DFT results

Cu<sub>16</sub>Mg<sub>8</sub>FeSn<sub>7</sub>Te<sub>32</sub> [I-42m, #121] was studied in r2SCAN+rVV10, where its E<sub>f</sub> equals -0.34 eV/atom.
Within r2SCAN, Fe<sub>2</sub>B<sub>2</sub>O<sub>5</sub> [P-1, #2] is found to have an E<sub>f</sub> of -1.99 eV/atom.
Experiment gives CaC2 (C11, I4/mmm) a formation enthalpy of -59.8 kJ/mol, or -0.207 eV/atom (298 K). Within r2SCAN+rVV10, CaC2-III [C2/m] is found to have an E<sub>f</sub> of -0.14 eV/atom.
RbBaMn<sub>4</sub>As<sub>4</sub> [P4/mmm, #123] was studied in r2SCAN, where its E<sub>f</sub> equals -0.80 eV/atom.
Within r2SCAN+rVV10, La<sub>2</sub>Ir<sub>2</sub>Sn [P4/mbm, #127] is found to have an E<sub>f</sub> of -0.72 eV/atom.
Ba4Mn3TiO12 [R-3m] was studied in r2SCAN, where its E<sub>f</sub> equals -2.83 eV/atom.
ScSbS3 [Pnma] was studied in r2SCAN+rVV10, where its E<sub>f</sub> equals -1.27 eV/atom.
Within PBEsol, CrB-type NdGa is found to have an E<sub>f</sub> of -0.60 eV/atom.
NbGe [Immm, #71] was studied in r2SCAN, where its E<sub>f</sub> equals -0.35 eV/atom.
Within HSE06, AgZnInTe3 [Cm] is found to have an E<sub>f</sub> of -0.47 eV/atom.
Cu<sub>12</sub>RuO<sub>4</sub>(PO<sub>4</sub>)<sub>3</sub> [Cm, #8] was studied in r2SCAN, where its E<sub>f</sub> equals -1.09 eV/atom.
Within BEEF-vdW, ThMg<sub>15</sub> [P-6m2, #187] is found to have an E<sub>f</sub> of 0.04 eV/atom.